DFT results

When Hf3Si3N8 in Pm, monoclinic is calculated with LDA, the calculated smallest direct gap is 1.970 eV. We ran GFN1-xTB (tight binding) on AlB5N6 in P-62m (-4.5% uniaxial strain along [1-100], other dimensions held) and found that its calculated smallest direct gap is 2.065 eV. When Sc2Ge2Te5 in P-3m1, trigonal is calculated with rev-vdW-DF2, the lattice constant a is 4.169 Å, the lattice constant c is 17.07 Å, the density is 5.645 g/cm³, the mean distance to the nearest neighbour is 2.916 Å, the shortest distance from Te to its first shell of neighbours is 2.843 Å and the longest distance from Te to its first shell of neighbours is 3.065 Å. We ran LDA on palladium germanide (Pd3Ge2) in P-6m2, hexagonal and found that its density of states within about 0.2 eV of the Fermi level is 0.506 states/eV per atom. We ran HSEsol on an ultrathin sheet of GeSb2Se4 and found that its calculated smallest direct gap is 0.591 eV. When ordered Mg0.375Zn0.625O in Cm, monoclinic ((100) biaxial strain, ε = -0.75%) is calculated with LDA, the hole mass (harmonic mean over directions) is 0.678 m_e. We ran revPBE on TiReS4 in P-6m2 (at 2 GPa) and found that its density of states within about 0.2 eV of the Fermi level is 0.724 states/eV per atom. When cadmium manganese telluride (CdMnTe2) in Pmmm, orthorhombic ([010]–[100] shear strain: +3.6%) is calculated with CHGNet 0.3.0 (machine-learned potential), the energy relative to the unstrained cell is 1.138 meV/atom and the shear stress is 0.393 GPa. We ran optB88-vdW on paraelectric lithium metaniobate (+3% axial strain along [1-100] at fixed cross-section) (remark: doubtful) and found that its mean electron mass is 0.55 electron masses. When LiScTaS4 in P2/m is calculated with GGA-PBEsol, the density of states within about 0.2 eV of the Fermi level is 0.277 states/eV per atom. When intermetallic Cu6SnGa in Pmm2, orthorhombic is calculated with PET-MAD-S 1.6 (machine-learned potential) (remark: without LO-TO splitting), the top optical phonon is 227 cm⁻¹. When ordered HgS0.5Se0.5 in P3m1, trigonal ((0001) in-plane biaxial strain of +2.4%, no out-of-plane cell relaxation) is calculated with MACE-MPA-0 (machine-learned potential) (remark: without LO-TO splitting), the top optical phonon is 209 cm⁻¹. When ordered Ge0.8125Si0.1875 in Cm, monoclinic (-0.5% strain applied along the [010] axis) is calculated with Tersoff (force field), the energy relative to the unstrained cell is 0.254 meV/atom and the uniaxial stress, positive in tension is -0.722 GPa. We ran r²SCAN on tungsten phosphide (W3P) in I-42m, tetragonal and found that its energy of formation is -0.10 eV per atom. We ran r²SCAN on GeSi2O6 in C2, monoclinic ((001) biaxial strain, ε = +1%) and found that its mean electron mass is 0.52 electron masses. When ordered Ge0.5Sn0.5S in P4mm, tetragonal (P = 4 GPa) is calculated with rev-vdW-DF2, the volume is 20.8 Å³ per atom. When ScBN2 in R-3m, rhombohedral is calculated with SevenNet-0 (machine-learned potential), the lowest optical phonon at the zone centre (negative if imaginary) is -870.8 cm⁻¹. We ran vdW-DF-cx on β-NaFeO2-type magnesium silicon nitride and found that its volume is 10.9 Å³ per atom. When titanium tantalum silicide (Ti3TaSi8) in C222, orthorhombic is calculated with optB86b-vdW, the volume is 14.2 Å³ per atom. When intermetallic NaPt3Al in P6/mmm, hexagonal is calculated with r²SCAN, the density is 12.33 g/cm³, the mean distance to the nearest neighbour is 2.604 Å, the lattice constant a is 5.459 Å, the lattice constant c is 6.627 Å and the mean distance from the Al site to its 6 nearest neighbours is 2.477 Å. We ran r²SCAN on ordered Cd0.1Zn0.9 in Amm2, orthorhombic and found that its longest distance from Cd to its first shell of neighbours is 2.982 Å. When yttrium gallium vanadium oxide (Y2GaVO7) in Cm, monoclinic (-1.5% strain applied along the [010] axis) is calculated with SevenNet-l3i5 (machine-learned potential), the energy relative to the unstrained cell is 0.705 meV/atom and the uniaxial stress, positive in tension is -0.998 GPa. We ran r²SCAN on ruthenium nickel germanide (RuNiGe4) in R-3m, rhombohedral ((10-10) biaxial strain, ε = -1%) and found that its lattice constant c is 20.00 Å, its density is 7.816 g/cm³, its mean distance to the nearest neighbour is 2.462 Å, its shortest distance from Ni to its first shell of neighbours is 2.437 Å, its longest distance from Ni to its first shell of neighbours is 2.498 Å and its strain normal to the (10-10) plane is 1.412 %. When ordered In0.5Ga0.5AlO3 in Cm, monoclinic ((010) biaxial strain, ε = +3%) is calculated with GGA-PBEsol, the volume is 11.3 Å³ per atom. When 1T-SnSe2 in P-3m1 is calculated with LDA, the shear modulus (Hill average) is 20.67 GPa, the Young's modulus (Hill average) is 53.29 GPa, the elastic constant C11 is 109.3 GPa, the elastic constant C12 is 32.34 GPa, the elastic constant C13 is 27.27 GPa and the elastic constant C33 is 38.56 GPa. When Hg2Zn2S3Se in P3m1 is calculated with MACE-MPA-0 (machine-learned potential), the bulk modulus is 54 GPa. When ordered InP0.5As0.25Sb0.25 in R3m, rhombohedral is calculated with r2SCAN+D3(BJ)-ATM+SOC, the volume is 28.3 Å³ per atom. When hafnium tungsten oxide (HfWO5) in I4mm, tetragonal is calculated with GGA-PBEsol, the mean electron mass is 0.44 electron masses. We ran SevenNet-l3i5 (machine-learned potential) on strontium lanthanum tin oxide (SrLaSn2O6) in R32, rhombohedral and found that its energy of formation is -2.26 eV per atom. We ran r²SCAN on cadmium magnesium telluride (CdMg5Te6) in C2, monoclinic (+2% strain applied along the [010] axis) and found that its hole mass (harmonic mean over directions) is 0.472 m_e. We ran GGA-PBEsol on intermetallic MnFeNi6 in P4/mmm, tetragonal ((110) biaxial strain, ε = -2.4%) and found that its density of states within about 0.2 eV of the Fermi level is 0.767 states/eV per atom, its spin polarisation near the Fermi level is -32.17 % and its largest spin moment on one atom is 3.283 μB. We ran GGA-PBEsol on gold copper iodide (AuCu2I3) in P3m1, trigonal (+1.2% strain applied along the [11-20] axis) and found that its hole mass (harmonic mean over directions) is 0.307 m_e, its energy relative to the unstrained cell is 0.362 meV/atom and its uniaxial stress, positive in tension is 0.362 GPa.